Computed values

Calculations on the (010) surface of monoclinic Y2O3 (C2/m) (ending in Y2O3 over Y2O3) with r²SCAN yield an E$_{surf}$ of 1.62 J m-2. In experiments on Y2O3 (monoclinic, C2/m), the mean surface energy is 2.78 J/m² (surface enthalpy).
With r²SCAN, we obtain for the (110) facet of roquesite (copper indium disulfide) (top layer S, then CuIn) an E$_{surf}$ of 0.52 J m-2.
With r²SCAN, we obtain for Na$_2$CuV$_2$O$_4$F$_6$·2H$_2$O(21$\bar{1}$) surface (P2$_1$/c) (top layer O$_2$F$_2$, then OFH) an E$_{surf}$ of 0.32 J m-2.
With r²SCAN, we obtain for CaF2-type cobalt disilicide(110) surface (top layer a half layer of CoSi$_2$, then CoSi$_2$) an E$_{surf}$ of 1.96 J m-2.
Calculations on AuCu3-type NpPd$_3$(110) surface (top layer a half layer of Pd, then NpPd) with r²SCAN yield an E$_{surf}$ of 1.57 J m-2.
Calculations on the (010) surface of BaBiO2I (Cmcm) (ending in half a plane of I over Ba and Bi) with r²SCAN yield an E$_{surf}$ of 0.25 J m-2.
Calculations on GdZnGa(10$\bar{1}$0) surface (P6$_3$/mmc) (top layer a half layer of Gd, then ZnGa) with r²SCAN yield an E$_{surf}$ of 1.63 J m-2.
With r²SCAN, we obtain for Y$_4$Zr$_3$O$_{12}$(01$\bar{1}$) surface (P$\bar{1}$) (top layer O, then O, O, O and O) an E$_{surf}$ of 1.05 J m-2.
With r²SCAN, we obtain for HfCoSi(101) surface (Pnma) (top layer Hf$_2$Si, then Co) an E$_{surf}$ of 2.18 J m-2.
Calculations on La$_3$AlTiS$_7$(10$\bar{1}$0) surface (P6$_3$) (top layer S, then S and La) with r²SCAN yield an E$_{surf}$ of 0.77 J m-2.
With r²SCAN, we obtain for ordered Mg$_{0.2}$Zn$_{0.8}$S(11$\bar{2}$0) surface (P3m1) (top layer MgZn$_4$S$_5$, then MgZn$_4$S$_5$) an E$_{surf}$ of 0.51 J m-2.
Calculations on MgPt$_5$P(101) surface (P4/mmm) (top layer a half layer of Pt, then Pt and Pt) with r²SCAN yield an E$_{surf}$ of 1.96 J m-2.
With r²SCAN, we obtain for the (0001) surface of Ni3Sn4 (R-3m) (ending in Sn over Ni) an E$_{surf}$ of 0.84 J m-2.
With r²SCAN, we obtain for Dy$_3$SnC(110) surface (Pm$\bar{3}$m) (top layer a half layer of Dy, then DySnC) an E$_{surf}$ of 1.34 J m-2.
Calculations on Y$_6$RhTe$_2$(101) surface (Pnma) (top layer Y, then 2 Y) with r2SCAN+rVV10 yield an E$_{surf}$ of 1.08 J m-2.
With r²SCAN, we obtain for palmierite-type Ba$_3$Nb$_2$O$_8$(0001) surface (R$\bar{3}$m) (top layer Ba, then 3 O) an E$_{surf}$ of 0.70 J m-2.